With HSE06, we obtain for a (11-20) surface slab of Ti2GaN (thickness: approx. 9 Å, indexing: ordered cell) a density of states within about 0.2 eV of the Fermi level of 0.381 states/eV per atom. With PBEsol, we obtain for Ti4GaC2S(11-20) surface (space group P-6m2) (slab thickness = 7.8 Å) a density of states within about 0.2 eV of the Fermi level of 0.612 states/eV per atom. Calculations on UMn4P2(100) surface (space group P42/mnm) (slab thickness = 7.0 Å) with PBEsol (remark: doubtful) yield a density of states within about 0.2 eV of the Fermi level of 1.107 states/eV per atom, a spin polarisation near the Fermi level of 36.83 % and a largest spin moment on one atom of 2.217 μB. Calculations on a (001) surface slab of Ni3P (approx. thickness 10 Å, Co instead of the outermost Ni) with PBEsol yield a density of states within about 0.2 eV of the Fermi level of 0.930 states/eV per atom, a spin polarisation near the Fermi level of -37.61 % and a largest spin moment on one atom of 0.885 μB. Calculations on TaRhP(001) surface (space group Pnma) (slab thickness = 7.1 Å) with PBEsol yield a density of states within about 0.2 eV of the Fermi level of 0.745 states/eV per atom. With r²SCAN, we obtain for MgScCu2Ga2(11-20) surface (space group P-3m1) (slab thickness = 6.4 Å) a density of states within about 0.2 eV of the Fermi level of 0.608 states/eV per atom. Calculations on RhPt2Ge4(010) surface (space group C2/m) (slab thickness = 8.4 Å) with r²SCAN yield a density of states within about 0.2 eV of the Fermi level of 0.435 states/eV per atom. With HSE06, we obtain for SrMgGa4(11-20) surface (space group P-6m2) (slab thickness = 11.0 Å) a density of states within about 0.2 eV of the Fermi level of 0.382 states/eV per atom.